DFT results

With one-shot HSE06 on r2SCAN+rVV10 orbitals and geometries, we obtain for an isolated slab with 6 metal-atom layers built from bulk P21/c Hf0.5Zr0.5O2 in the (-111) orientation (Hf and Zr in alternate planes, bare, doped with 1 Ce for Hf per 44 Å² cell, dopants in the middle layers) (remark: not checked against measurements; the k-mesh can miss a band edge) an IE (higher-E_vac face) of 7.57 eV, an ionization potential (IP) at the face with the lower vacuum level of 7.47 eV, an E_vac − E_CBM at the surface with the higher vacuum level of 3.11 eV, an electron affinity of the surface with the lower vacuum level of 3.01 eV and a calculated band gap Eg (counting any surface states) of 4.47 eV.
With transition-state theory on r2SCAN+rVV10, we obtain for the reaction Ga-O + NH3 → Ga-NH2 + H-O of one molecule with one Ga-O bond in a-Ga2O3 (at one 1.84 Å bond picked as typical, with the attacked Ga bonded to 4 O, and the leaving O to 3 Ga at angles of 114° and 114° to the bond) (remark: not checked against measurements; a learned potential made the glass; other bonds change too; the search is unsure in glasses with a metal; includes the molecule's move from another atom, where it may react more easily; the attacked bond doesn't fully break; no tunnelling or back reaction) a log₁₀ k (k in s⁻¹, from the reactant complex, 400 °C) of -2.3 and a log₁₀ k (k in s⁻¹, from the reactant complex, 900 °C) of 4.4.